Simulation summary

GGA-PBE gives a neutral vacant aluminum site (site 4 of 5) in gallium aluminum nitride (GaAl5N6) [Cm] (36-atom cell) a mean outward relaxation of the nearest neighbours around the defect of 0.210 Å and a max. displacement of host atoms of 0.223 Å.
GGA-PBE predicts that a neutral vacant antimony site (site 2 of 2) in Al2Ga2AsPSb2 [Pm] (32-atom cell) has a mean outward relaxation of the nearest neighbours around the defect of -0.250 Å and a max. displacement of host atoms of 0.890 Å.